At the r2SCAN molecular dynamics level, the recoil ejection of Cl from the surface of Si(100)-(2×1), with one OH and one H on each dimer, and every OH on the same side of the row, then modified (OH replaced by Cl: 2.5 per nm²) (kick along the outward normal to the Cl atom, which has 1 Cl-Si bond to the surface and lies 0.16 Å below the highest atom, 1.18 nm² cell at 0 K, one trajectory after a recoil of 5.048 eV) shows a greatest force pulling the Cl back of 2.62 eV/Å, a rise of the Cl at the greatest force of 0.59 Å, an angle of its flight from the normal (as the Cl comes clear) of 19 degrees, a kinetic energy of its lateral motion (as the Cl comes clear) of 0.07 eV, a kinetic energy of the slab (as the Cl comes clear) of 0.32 eV and a largest displacement in the slab (as the Cl comes clear) of 0.43 Å.